Calculated properties

formula, symmetry, case, method, remark, result
cubic silicon, Fd3̄m, "Ta interstitial at the 30° Shockley partial dislocation, Burgers vector 1/6⟨112⟩, line along ⟨110⟩, glide plane (111), core structure: glide set, with its core atoms paired along the line, one defect per 15.4 Å of line", r²SCAN, this method missed its lab check, "dislocation binding energy with the Fermi level at the middle of the band gap, positive if attractive, defect charge 0 in the bulk and +1 at the dislocation core 0.22 eV; dislocation binding energy of the defect with charge +1, positive if attractive 0.34 eV; dislocation binding energy of the defect with charge 0, positive if attractive 0.24 eV; dislocation binding energy of the defect with charge -1, positive if attractive 0.16 eV"
cubic molybdenum, Im3̄m, "Mo-site Au impurity at the edge dislocation (b = 1/2⟨111⟩), Burgers vector 1/2⟨111⟩, line along ⟨112⟩, glide plane (110), one defect per 7.7 Å of line", RPBE on PBEsol geometries, the same calculation in r2SCAN missed its lab check in other metals, "segregation energy to the dislocation, sign chosen so that positive means attraction 1.08 eV"
Ru, P63/mmc, "Ta on Ru's site at the basal ⟨a⟩ edge dislocation, Burgers vector 1/3⟨11-20⟩, line along ⟨1-100⟩, glide plane (0001), one defect per 9.3 Å of line", GGA-PBEsol, the same calculation in r2SCAN missed its lab check in other metals, "segregation energy to the dislocation, sign chosen so that positive means attraction 1.14 eV"
hexagonal silicon carbide, P6₃mc, "substitutional V on the Si site at the C core of the basal 90° Shockley partial dislocation, 4H polytype, Burgers vector 1/3⟨1-100⟩, line along ⟨11-20⟩, glide plane (0001), core structure: glide set, with the double-period reconstruction, one defect per 12.3 Å of line", HSE06 on r²SCAN geometries, the same calculation in r2SCAN missed its lab check in Si, "dislocation binding energy of the defect with charge 0, positive if attractive 0.88 eV; dislocation binding energy of the defect with charge +1, positive if attractive 0.56 eV; dislocation binding energy of the defect with charge -1, positive if attractive 0.98 eV"
cubic iridium, Fm3̄m, "Ir-site Cu impurity at the edge dislocation (b = 1/2⟨110⟩), Burgers vector 1/2⟨110⟩, line along ⟨112⟩, glide plane (111), one defect per 9.4 Å of line", RPBE on PBEsol geometries, the same calculation in r2SCAN missed its lab check in other metals, "segregation energy to the dislocation, sign chosen so that positive means attraction 0.51 eV"
cubic germanium, Fd3̄m, "Ge-site Ga at a perfect (undissociated) screw dislocation, Burgers vector 1/2⟨110⟩, line along ⟨110⟩, core structure: glide set, reconstructed with a double period, one defect per 16.1 Å of line", HSE06 on r²SCAN geometries, the same calculation in r2SCAN missed its lab check in Si; an electronic state is unsure, "defect–dislocation binding energy at E_F = E_V + 0.17 eV, positive for attraction 0.16 eV; defect–dislocation binding energy at E_F = E_V + 0.42 eV, positive for attraction 0.16 eV"
hexagonal cobalt, P6₃/mmc, "S interstitial at a basal ⟨a⟩ edge dislocation, Burgers vector 1/3⟨11-20⟩, line along ⟨1-100⟩, glide plane (0001), one defect per 8.7 Å of line", RPBE, the same calculation in r2SCAN missed its lab check in other metals, "segregation energy to the dislocation, sign chosen so that positive means attraction 1.80 eV"
Ti, P63/mmc, "Cu on Ti's site at the prismatic ⟨a⟩ edge dislocation, Burgers vector 1/3⟨11-20⟩, line along [0001], glide plane (1-100), one defect per 9.2 Å of line", RPBE on PBEsol geometries, the same calculation in r2SCAN missed its lab check in other metals, "segregation energy to the dislocation, sign chosen so that positive means attraction 0.60 eV"